Q: What does DFT (LDA) give for VTi₂NbSi₈ [Amm2, No. 38] (cell parameters taken from HfTi₂NbSi₈)?
A: The density of states N(E) averaged over approximately E_F ± 0.4 eV is 0.480 states/eV per atom.

Q: What does DFT (LDA) give for Au₃Cu₃Sn₅In [P3m1, No. 156] (remark: doubtful: it includes the strain energy of another functional's geometry)?
A: The formation energy per atom is -0.14 eV/atom.